HISS gives Y₈As₃Te₄Se (R3̄m) a density of states within about 0.4 eV of the Fermi level of 0.326 states/eV per atom.
HISS gives a neutral C interstitial defect in Mo₅RuAl₂ (P4̄m2) (supercell size: 32 atoms) a density of states within about 0.4 eV of the Fermi level of 0.427 states/eV per atom.
r²SCAN gives a substitutional W impurity at the Sc site (site 2 of 2) in Sc₄ZnC₂Bi (P6̄m2) (on 1 of 16 sublattice sites) a density of states within about 0.4 eV of the Fermi level of 0.528 states/eV per atom.
HSE gives Ti₂CrIr (P4/mmm) a density of states within about 0.4 eV of the Fermi level of 0.601 states/eV per atom, an elastic constant C11 of 291.2 GPa, an elastic constant C12 of 251.4 GPa, an elastic constant C13 of 137.8 GPa, an elastic constant C33 of 389.0 GPa and an elastic constant C44 of -6132 GPa.